Simulation summary

amorphous InGaZnO4 of low density (4.75 g/cm³), O atom (bonded to 1 In, 1 Ga and 1 Zn; 3.04 Å from the defect) at an O vacancy holding two H (charge 0; as two H on metals; the missing O was bonded to 2 In and 1 Zn; nearest metals In at 2.1 Å, In at 2.5 Å, Zn at 2.5 Å, Zn at 2.6 Å and Zn at 3.7 Å)
functional: DFT-r2SCAN
remark: not checked against measurements; a learned potential made the glass; with the core hole its sign may differ
initial-state contribution to the O 1s binding energy shift from the average over O atoms in the defect-free film: 0.34 eV
ΔEB(O 1s, initial state) with respect to the same site in the defect-free cell: -0.05 eV